PBEsol gives AlZnPt2Co2Hf2 (P-4m2) a density of states within about 0.4 eV of the Fermi level of 0.603 states/eV per atom, a spin polarisation near the Fermi level of -10.69 % and a largest spin moment on one atom of 1.013 μB. BEEF-vdW gives a neutral gallium vacancy (V_Ga) in GaPtBa (P2_13) (supercell of 24 atoms) a density of states within about 0.4 eV of the Fermi level of 0.576 states/eV per atom. PBEsol predicts that a cobalt-on-nickel substitution (Co_Ni) in Ni4TiHf2Si4 (Immm) (substitution level 1/12) has a density of states within about 0.4 eV of the Fermi level of 0.435 states/eV per atom. HSE03+SOC predicts that a neutral silicon vacancy (V_Si) (site 2 of 2) in Ru2LaSrSi2 (P4mm) (supercell of 24 atoms) has a density of states within about 0.4 eV of the Fermi level of 0.465 states/eV per atom.